Simulation summary

1. AgCuO [I4/mmm], no spin: HSE06 energy of formation -0.19 eV/atom
2. GaKO2 [I-42d]: r2SCAN+U energy of formation -2.12 eV/atom
3. As3BaMg3Rb [P4/nmm]: r2SCAN+rVV10 energy of formation -1.00 eV/atom
4. Ba2BiF [Cmce]: r2SCAN energy of formation -2.21 eV/atom